Calculated properties

| Compound | Case | Theory | Remark | Result |
|---|---|---|---|---|
| transition state of the gas-phase ligand exchange Ti(CH3CH(CH3)O)4 + SiH2Cl2 → Ti(CH3CH(CH3)O)3Cl + SiH2ClOCH(CH3)2 | singlet-state reaction | ωB97X-D3(BJ) | - | absolute frequency of the imaginary mode 71 1/cm; net Hirshfeld charge on the first reactant moiety 0.16 e |
| amorphous In-Ga oxide (In:Ga = 1:2) | Ga atom (bonded to 4 O; 2.41 Å from the defect) at an O vacancy (charge +2; the missing O was bonded to 1 In and 2 Ga; nearest metals Ga at 2.4 Å, In at 2.5 Å, Ga at 2.5 Å, In at 3.1 Å and Ga at 3.6 Å) | HSE06 on r²SCAN geometries | such values missed their lab check; a learned potential made the glass; includes a lasting rearrangement of the glass | ⁷¹Ga quadrupole coupling constant (C_Q) 25.1 MHz |
| reaction Ir(CH2CHCHCH2)(Cp)* + H* → Ir(CH2CHCHCH2)* + CpH* on Ir(211) precovered with 5.5 H per nm² | surface cell area 1.82 nm² | r²SCAN+rVV10//rev-vdW-DF2 | the same calculation in rev-vdW-DF2 missed its lab check on clean surfaces' barriers; the barrier may be far too high, as the path may not begin at the reactant's lowest pose; the barrier may be too low, as DFT didn't follow the whole path; a lower path may have been missed; DFT didn't follow the whole path; the saddle is mainly another motion than the bond's breaking | reaction barrier referenced to the separately adsorbed reactants 2.50 eV |
| (OH + H)/AlN(10$\bar{1}$0) at full coverage (one OH atop each surface Al, one H atop each surface N) | band of the C-H stretch of CH3 bonded to N (mixed with the antisymmetric C-H stretch of CH3 bonded to N; the 2nd highest in wavenumber of 3 such; one mode per cell) at the reacting site after the step O-H* + Hf(NMe2)4 → O-Hf(NMe2)3* + HNMe2, cell area 0.9 nm² | PBEsol | the product may have lower forms | harmonic wavenumber 2875 1/cm |